Simulation summary

Crystal & Space group & Case & Functional & Remark & Result \\
\hline
Bi$_5$SbSe$_3$Te$_6$ & Cm, No. 8 & free-standing 2D crystal, layer count 1 & PET-OMAD-S+D3(BJ) (machine-learned potential) & - & formation energy -0.13 eV/atom \\
MgFr$_2$S$_2$ & Ibam, No. 72 & neutral francium vacancy, calculated in a cell of 30 atoms & r²SCAN0 & doubtful: the k-mesh, or the interpolation on it, may be too coarse & calculated widest gap near the Fermi level 3.361 eV \\
SnHg3S4 & I-42m & (100) surface, 9.0 Å film & PBEsol & - & work function 4.33 eV \\
ScCrO4 & I41/amd & Mn substituting for Cr, 1 in 6 & LDA & - & density of states within about 0.4 eV of the Fermi level 0.409 states/eV per atom; spin polarisation near the Fermi level 74.07 %; net spin moment of the cell 6.604 μB; largest spin moment on one atom 1.626 μB \\
(001) Sn$_2$Co$_4$ScGe$_4$ surface & I$\bar{4}$2m, No. 121 & film 12.4 angstroms in thickness & HSEsol & doubtful: it includes the strain energy of another functional's geometry & surface energy 1.66 J/m2 \\
CuNi$_4$Y$_2$As$_3$ & P$\bar{4}$m2, No. 115 & neutral nickel vacancy (site 1 of 3), 30-atom supercell, elemental reference states & r2SCAN & - & formation energy 0.49 eV \\
CdSr$_2$O$_3$ & Imm2, No. 44 & neutral antisite strontium on the cadmium sublattice, calculated in a cell of 30 atoms & HSE06 & - & calculated widest gap near the Fermi level 3.284 eV; calculated gap between filled and empty levels 3.284 eV \\
(100) InAgTi surface & C2/m, No. 12 & film 14.3 angstroms in thickness & LDA & - & density of states within about 0.2 eV of the Fermi level 1.034 states/eV per atom; spin polarisation near the Fermi level -4.27 %; largest spin moment on one atom 0.251 μB \\
(001) In$_2$Ti$_4$C surface & I4$_1$/amd, No. 141 & film 6.4 angstroms in thickness & r²SCAN+rVV10 & - & work function 4.05 eV \\
Ta$_2$NiS$_6$ & C2/m, No. 12 & free-standing 2D crystal, layer count 1 & HSE12s & - & ionization potential 6.05 eV \\
Fe$_4$Se$_3$S$_3$ & R32, No. 155 & - & r2SCAN & doubtful: the cell and its end members may not have kept one structure & energy of mixing from Fe2Se3 and Fe2S3 in the R-3c structure -29.79 meV/atom \\
In2BSb3 & I-4m2 & (100) surface, 8.5 Å film & GAM & - & density of states within about 0.2 eV of the Fermi level 0.176 states/eV per atom \\